{"compound": "AlNi2Nb", "space_group": "P63/mmc", "system": "substitutional Cd impurity at the Al site (CdAl), on 1 of 8 sublattice sites", "method": "r²SCAN", "substitution energy [eV]": 1.99}
{"compound": "Ru2Si", "space_group": "Pnma", "method": "GGA-PBEsol", "formation energy [eV per atom]": -0.43}
{"compound": "manganese ditelluride", "space_group": "Cmcm", "system": "substitutional Cr impurity at the Mn site (CrMn), on 1 of 8 sublattice sites", "method": "rVV10", "lattice constant a [Å]": 3.878, "lattice constant b [Å]": 6.546, "lattice constant c [Å]": 12.55, "mean distance from the doped site to its 6 nearest neighbours [Å]": 2.734, "change in volume per atom [%]": -0.280}
{"compound": "ZrY5Sb6", "space_group": "C2/m", "method": "LDA", "density of states within about 0.4 eV of the Fermi level [states/eV per atom]": 0.299}
{"compound": "Ti2TaSiC4(11-20) slab", "space_group": "P3m1", "system": "d_slab = 6.5 Å", "method": "HSE06", "density of states within about 0.2 eV of the Fermi level [states/eV per atom]": 0.208}
{"compound": "ordered GaP0.25As0.75", "space_group": "P3m1", "system": "neutral P on the Ga site (PGa) (site 6 of 8), 48-atom supercell, elemental reference states", "method": "r²SCAN", "formation energy [eV]": 2.82}
{"compound": "Sc3MoN4", "space_group": "P2/c", "system": "(110) surface, 7.9 Å film", "method": "r2SCAN+SOC", "ionization potential [eV]": 2.68}
{"compound": "AgCuSr2Ba2Sb2", "space_group": "P-4m2", "method": "revPBE0", "onset of strong absorption (10 per μm) [eV]": 1.505, "reflectance at 589 nm [%]": 77.85, "refractive index at 589 nm": 1.260, "extinction coefficient at 589 nm": 4.200, "refractive index at 193 nm": 1.326, "extinction coefficient at 193 nm": 1.994}
{"compound": "BiSb5Se4S2Te3", "space_group": "P1", "method": "PET-OMat-S+D3(BJ) (machine-learned potential)", "formation energy [eV per atom]": -0.22}
{"compound": "Ir5Cr(110) slab", "space_group": "Amm2", "system": "d_slab = 6.9 Å", "method": "r²SCAN", "remark": "doubtful", "work function [eV]": 5.01}
{"compound": "CdCu2SiS2Se2", "space_group": "Fmm2", "system": "substitutional I impurity at the Se site (ISe), on 1 of 8 sublattice sites", "method": "r²SCAN", "calculated widest gap near the Fermi level [eV]": 0.896, "calculated gap between filled and empty levels [eV]": 0.000}
{"compound": "PtTa(110) slab", "space_group": "P4/mmm", "system": "d_slab = 5.9 Å", "method": "BEEF-vdW", "density of states within about 0.2 eV of the Fermi level [states/eV per atom]": 0.795}
{"compound": "Ru2CaGeAs(100) slab", "space_group": "I4mm", "system": "d_slab = 6.3 Å", "method": "GGA-PBEsol", "surface energy [J/m²]": 1.82}
{"compound": "Heusler SnCo2Mn", "system": "substitutional Ge impurity at the Co site (GeCo), dopant: Ge, 25%", "method": "GGA-PBEsol", "remark": "doubtful: the cells may differ in a second way, such as a distortion that only some of them made, so their differences needn't come from the stated change", "density of states within about 0.4 eV of the Fermi level [states/eV per atom]": 0.821, "spin polarisation near the Fermi level [%]": -17.81, "net spin moment of the cell [μB]": 8.861, "largest spin moment on one atom [μB]": 3.123}
{"compound": "NaCl-type tin selenide", "system": "substitutional Ti impurity at the Sn site (TiSn), on 1 of 16 sublattice sites", "method": "r²SCAN", "calculated gap between filled and empty levels [eV]": 0.000}
{"compound": "ordered ScAs0.5Sb0.5", "space_group": "P4/mmm", "system": "substitutional Bi impurity at the As site (BiAs), on 1 of 8 sublattice sites", "method": "r²SCAN", "lattice constant a [Å]": 4.048, "lattice constant c [Å]": 5.727, "mean distance from the doped site to its 6 nearest neighbours [Å]": 2.997, "change in volume per atom [%]": 1.669}
{"compound": "Zr8Ga4CN3", "space_group": "P-3m1", "system": "neutral C interstitial, 48-atom cell", "method": "HSEsol", "density of states within about 0.4 eV of the Fermi level [states/eV per atom]": 0.317}
{"compound": "9R-barium ruthenate", "space_group": "R-3m", "system": "substitutional Bi impurity at the Ru site (BiRu) (site 1 of 2), on 1 of 6 sublattice sites", "method": "r²SCAN", "density of states within about 0.4 eV of the Fermi level [states/eV per atom]": 0.556}
{"compound": "InCo2FeN", "space_group": "P2/m", "system": "substitutional Al impurity at the Co site (AlCo), on 1 of 12 sublattice sites", "method": "r²SCAN", "substitution energy [eV]": 0.53}
{"compound": "A15 SnV3", "system": "substitutional Ir impurity at the vanadium site (Ir_V), on 1 of 24 sublattice sites", "method": "GGA-PBEsol", "density of states within about 0.4 eV of the Fermi level [states/eV per atom]": 1.176}
{"compound": "ZnNdAsO(101) slab", "space_group": "P4/nmm", "system": "d_slab = 3.6 Å", "method": "GGA-PBEsol", "ionization potential [eV]": 3.93}
{"compound": "MgScRhPt", "space_group": "F-43m", "system": "(110) surface, 8.9 Å film", "method": "GGA-PBEsol", "remark": "doubtful", "density of states within about 0.2 eV of the Fermi level [states/eV per atom]": 0.372}
{"compound": "Pt2Sc3(10-10) slab", "space_group": "P-3m1", "system": "d_slab = 15.7 Å", "method": "SCAN+rVV10", "calculated band gap [eV]": 0.00}
{"compound": "ZrRuAu2", "space_group": "P4/mmm", "system": "neutral Zr vacancy, 32-atom cell", "method": "GGA-PBEsol", "remark": "doubtful", "density of states within about 0.4 eV of the Fermi level [states/eV per atom]": 0.606}
{"compound": "InGeTe3", "space_group": "P21/m", "system": "(010) surface, 6.4 Å film", "method": "GGA-PBEsol", "remark": "doubtful", "density of states within about 0.2 eV of the Fermi level [states/eV per atom]": 0.483}
{"compound": "InCdRbIBr5", "space_group": "P1", "method": "r²SCAN", "volume [Å³ per atom]": 38.2}
{"compound": "GaAl2As3", "space_group": "Pmn21", "system": "(010) surface, 12.1 Å film", "method": "GGA-PBEsol", "ionization potential [eV]": 5.14}
{"compound": "ZrMg6O8", "space_group": "Fm-3m", "system": "substitutional S impurity at the O site (SO) (5-fold site), on 1 of 32 sublattice sites", "method": "optB86b-vdW", "calculated widest gap near the Fermi level [eV]": 3.584, "calculated gap between filled and empty levels [eV]": 3.584}
{"compound": "LiScAuAl", "space_group": "F-43m", "system": "(110) surface, 4.5 Å film", "method": "N12-SX", "ionization potential [eV]": 3.00}
{"compound": "OsBaTeO6", "space_group": "P312", "system": "neutral Ba self-interstitial (Ba_i), supercell size: 27 atoms", "method": "MVS", "net spin moment of the cell [μB]": 4, "largest spin moment on one atom [μB]": 1.487}
{"compound": "Mo4C3", "space_group": "R3m", "system": "neutral vacancy on the Mo sublattice (VMo) (site 3 of 4), 28-atom cell, Mo-rich growth conditions", "method": "r²SCAN", "formation energy [eV]": 2.42}
{"compound": "AgNi2Te3", "space_group": "P-3m1", "system": "neutral Ag on the Ni site (AgNi) (next to 6 Te), supercell size: 36 atoms", "method": "r²SCAN", "density of states within about 0.4 eV of the Fermi level [states/eV per atom]": 0.303}